hafnium(IV) oxide (Pca2_1, No. 29), Va_O, on O bonded to 4 Hf at 2.18 Å on average, magnetization 0 μB per cell at charge 0 and 1 μB per cell at charge -1 | HISS (remark: such values missed their lab check) | relaxation energy (charge 0, from the geometry of charge -1) 0.94 eV | Huang Rhys factor (charge 0, from the geometry of charge -1) 27 | effective phonon energy (charge 0, along the 0/-1 configuration coordinate) 27 meV | relaxation energy (charge -1, from the geometry of charge 0) 0.84 eV | Huang Rhys factor (charge -1, from the geometry of charge 0) 24 | effective phonon energy (charge -1, along the 0/-1 configuration coordinate) 26 meV